DFT results

An O atom (bonded to 4 In; 3.12 Å from the defect) at interstitial H (charge -1; as H on metal; nearest metals Ga at 1.8 Å, In at 2.0 Å, Ga at 2.9 Å, In at 2.9 Å and In at 3.0 Å) in amorphous InGaZnO4 was studied in HSE06 on r2SCAN geometries (remark: such values missed their lab check; a learned potential made the glass; usually not the lowest form at this charge), where its ¹⁷O QCC (C_Q) equals -2.18 MHz.